{"compound": "InGaZnO4 in the amorphous phase", "system": "O atom (neighbours Ga at 2.05 Å (which has 6 O), In at 2.11 Å (6 O), In at 2.15 Å (3 O), In at 2.25 Å (5 O); 2.14 Å from the defect) at an O vacancy (charge 0; the missing O was bonded to 3 In and 1 Ga; nearest metals In at 1.7 Å, In at 2.2 Å, Ga at 2.2 Å, In at 2.3 Å and Ga at 3.5 Å), 1 eV broadening, energy scale calibrated to ZnO's measured peak", "method": "LAK with a full core hole on r²SCAN geometries", "remark": "not checked against measurements; a learned potential made the glass; it may ionize in a larger cell", "O K-edge XANES peak height (absolute cross section, peak 1 of 4) [Mb]": 1.02, "O K-edge absorption cross section at the 2nd of 4 peaks [Mb]": 0.58, "O K-edge NEXAFS cross section at the 3rd of 4 maxima [Mb]": 0.57, "O K-edge XAS intensity at the top of peak 4 of 4 (as a cross section) [Mb]": 0.39}
{"compound": "single Cu adatom on the Cu_0.75W_0.25 surface alloy on Cu(111) (alloyed in the top layer only)", "method": "r²SCAN+rVV10", "remark": "not checked against measurements; the added element's arrangement is assumed", "hopping diffusion barrier E_hop along the lowest-barrier direction [eV]": 0.148, "exchange diffusion barrier with a surface atom [eV]": 0.514}
{"compound": "the reaction AlH(acac)* → Al(acac)* + H* on Rh(111)", "system": "acac: acetylacetonate", "method": "harmonic transition-state theory on rev-vdW-DF2", "remark": "this method missed its lab check on barriers", "log10 of the forward rate coefficient in s⁻¹ at 200 °C": 12.9, "log10 of the forward rate coefficient in s⁻¹ at 300 °C": 13.0, "log10 of the forward rate coefficient in s⁻¹ at 400 °C": 13.1, "log10(k_rev/s⁻¹) at 300 °C, per site at unit coverages": 13.0}
{"compound": "α-quartz SiO2(0001) (9.7 geminal silanols per nm²) with adsorbed Mo(CO)6", "system": "coverage 0.70 per nm², intact", "method": "RPA+rSE@PBEsol//r²SCAN+rVV10", "remark": "not checked against measurements", "adsorption energy, defined as E(adsorbate/surface) − E(surface) − E(free adsorbate) [eV]": -0.54}